Computed values

compound  space group  functional  shear modulus [GPa]  Young's modulus (Y) [GPa]
intermetallic NiCd  Cmcm  r2SCAN meta-GGA  35  96